Computed values

Within r2SCAN, Si (Fd-3m) with Al on 1.56% of the Si sites (7.7×10²⁰ cm⁻³) (periodic array of neutral dopants, at the undoped r2SCAN lattice, no spin-orbit coupling) (remark: the same calculation in HSE06 missed its lab check) is found to have a calculated change in the gap between the host-like VBM and CBM on doping of -0.068 eV.

Within HSE06 on r2SCAN geometries, Si3Ge (P-4m2) with Sn on 3.12% of the Ge sites (3.8×10²⁰ cm⁻³) (ordered alloy, periodic array of neutral dopants, at the undoped r2SCAN lattice, no spin-orbit coupling) (remark: this method missed its lab check) is found to have a calculated change in the gap between the host-like VBM and CBM on doping of -0.021 eV.

Within r2SCAN, ZnO in the P63mc structure containing 5.9×10²⁰ selenium impurities per cubic centimeter on 1.39% of the oxygen lattice positions (periodic neutral impurities, r2SCAN lattice of the undoped host, spin-orbit coupling neglected) (remark: the same calculation in HSE06 missed its lab check; other states lie between the host-like edges) is found to have a calculated change in the gap between the host-like VBM and CBM on doping of 0.010 eV.

Within HSE06 on r2SCAN geometries, ZnO (P63mc) with Y on 2.78% of the Zn sites (1.2×10²¹ cm⁻³) (periodic array of neutral dopants, at the undoped r2SCAN lattice, no spin-orbit coupling) (remark: this method missed its lab check) is found to have a calculated change in the gap between the host-like VBM and CBM on doping of -0.079 eV.